Calculated properties

According to transition-state theory on HSE06-D3(BJ)//r²SCAN+rVV10, the reaction SiMe2Cl2 → SiMe2Cl* + Cl* (SiMe2Cl2 = dichlorodimethylsilane) on amorphous Al2O3 surface bearing 7.2 OH groups per nm² (1.11 nm² cell, gas at 10 Pa) (remark: r2SCAN+rVV10 missed its lab check on sticking probabilities; a lower path may exist; one patch of a glass that a learned potential made; the slab has a lower form; with estimated vibrations) has a log10 of the forward rate constant from the adsorbed state (s⁻¹) at 250 °C of 1.6.
At the transition-state theory on rev-vdW-DF2//r²SCAN+rVV10 level, the reaction AlMe3 → AlMe2* + Me* (AlMe3 = trimethylaluminium) at a full inhibitor layer of butanethiol (bound by BuSH → C4H9S* + ½ H2; 5.7 per nm²), less one molecule per cell, on bare Ru(0001) (1.57 nm² cell, gas at 10 Pa) (remark: not checked against measurements; from a constrained structure, not a true saddle; the top may be a constrained point on the way into the layer; with estimated vibrations) shows a log10 of the forward rate constant from the adsorbed state (s⁻¹) at 250 °C of 10.5.